Simulation summary

Q: What does r2SCAN with HSE06 band edges give for V in contact with CdSe(0001) (remark: this method failed a lab check: a barrier's change between two contacts on one III–V crystal; this method failed a lab check: a barrier's change between two nitrides or other such compounds on Si or Ge)?
A: The electron barrier is -0.239 eV and the hole barrier is 1.65 eV.

Task: estimate the r2SCAN+rVV10 with HSE06 band edges result for Rb2O(100) [Fm-3m] on top of Si(111) [Fd-3m], coincidence cell 3.
Answer: valence offset (film less substrate) -0.281 eV and conduction offset (film less substrate) 1.35 eV

Task: estimate the HSE06 + spin-orbit coupling result for a Ge/Si1−xGex (x = 0.65625) heterostructure grown on Ge(110).
Answer: electron barrier from the first layer into the second -0.0372 eV, hole barrier from the first layer into the second 0.223 eV, calculated first layer's gap 0.716 eV and calculated second layer's gap 0.902 eV

Task: estimate the r2SCAN+rVV10 with HSE06 band edges result for SrSi6N8(010) [Imm2] on top of NaHoS2(10-11) [R-3m] (remark: 4f levels left out).
Answer: valence offset (film less substrate) -0.138 eV and conduction offset (film less substrate) 1.19 eV